Within r2SCAN+U, BeCrB3O7 (space group R3m, no. 160) is found to have an E_f of -2.6 eV atom⁻¹. The (2 1 -1) face of ordered PbSn0.5Ge0.5Te2 (space group P1, no. 1) was studied in r2SCAN, where its surface energy γ equals 0.2 J/m2. Hg3As2Se6 (space group I-43m) was studied in r2SCAN+rVV10, where its crystal density equals 6.16 g/cc, its formation energy with respect to competing phases equals 23 meV/atom and its cohesive energy (E_coh) equals 2.41 eV atom⁻¹. Within Boltzmann equation in PET-MAD, on a structure that the potential relaxed and DFT didn't, Cu3Cd2SbO6 (space group C2/m, no. 12) (temperature: 300, grain: 50) is found to have an average lattice thermal conductivity at 300 K from the Boltzmann transport equation with a machine-learned potential of 5.07 W/mK, a κph at 300 K along the most thermally conductive direction, from the BTE using a machine learning potential (MLP) of 7.91 W/mK, a κL along the lowest-κ direction at 300 K (MLIP, BTE) of 2.82 W/mK, a lattice thermal conductivity anisotropy ratio κ_max/κ_min at 300 K (BTE, machine-learned potential) of 2.81, an average lattice thermal conductivity without isotope scattering at 300 K from the Boltzmann transport equation with a machine-learned interatomic potential of 5.11 W/mK and a MLIP-predicted mean relative line width of the phonon modes at 300 K from the Peierls-Boltzmann equation of 3.00 %. Mg3B5C (space group P-62m, no. 189) was studied in r2SCAN, where its crystal density equals 2.82 g/cc, its formation energy with respect to competing phases equals 28 meV/atom, its cohesive energy (E_coh) equals 5.01 eV atom⁻¹ and its DOS(EF) equals 0.13 per eV per atom. Within r2SCAN, ZnGa3ON3 (space group R3m, no. 160) (temperature: 300, grain: 20) is found to have a largest eigenvalue of κ_lat (r2SCAN, phonon BTE, T = 300 K) of 65.64 W/mK, an isotope-pure κph at T = 300 K, averaged over directions (BTE, r2SCAN) of 65.23 W/mK, a fractional four-phonon contribution to the inverse lifetime of heat-carrying phonons at 300 K from Boltzmann transport theory at the r2SCAN level of 6.5 %, a phonon mean free path at 50% cumulative lattice thermal conductivity at 300 K (BTE, r2SCAN) of 119.2 nm, a κph,a (300 K, r2SCAN BTE) of 65.64 W/mK and a lattice thermal conductivity along the b axis at 300 K (BTE, r2SCAN) of 65.64 W/mK. Within r2SCAN, Zr5BrCl3 (space group P3m1) is found to have a volume of 24 Å3/atom. Ba4Rh6O19 (space group I23, no. 197) (wavelength: 633, thickness: 10) was studied in r2SCAN, where its average C_abs/V of a small sphere in water (λ = 400–700 nm) equals 15.6 μm² per μm³, its average C_abs/V of a small sphere in water (λ = 700–1350 nm) equals 16.8 μm² per μm³ and its mean interband contribution to Im ε between 800 and 2500 nm equals 14.1. Within r2SCAN, GaVO4 (gallium vanadate) (space group P2/c, no. 13) (remark: without LO-TO splitting) is found to have a highest-frequency Γ mode without LO–TO splitting of 1005 cm⁻¹. Within r2SCAN+U, K6AlVO6 (space group Cm, no. 8) is found to have a crystal density of 2.75 g/cc and a formation energy with respect to competing phases of 91 meV/atom. Within r2SCAN+rVV10, K2HfReO6 (space group Fm-3m) is found to have an E_f of -2.6 eV atom⁻¹. Within r2SCAN, Ni3CuSi4 (space group Pm, no. 6) is found to have a magnetization M of 0.0 Bohr magnetons per atom.